DFT results

compound & symmetry & system & theory & remark & result \\
\hline
Ti9ZnIn2 & P4/mmm & neutral missing In atom, 24-atom cell, from the pure elements & r2SCAN & - & formation energy 3.8 eV \\
Y6VO12 & R-3 & neutral missing Y atom, 38-atom cell, from the pure elements & r2SCAN+rVV10 & - & formation energy 13.6 eV \\
Sr2SbSnP & P-1 & Cd substitutional on Sb, 1 in 6 & r2SCAN & doubtful: the result may have an error that comes from the set-up or the analysis & largest atomic spin magnetic moment 0.107 μB \\
VWGeSi3 & Amm2 & Fe substitutional on W, 1 in 6 & r2SCAN+rVV10 & - & substitutional energy 1.0 eV \\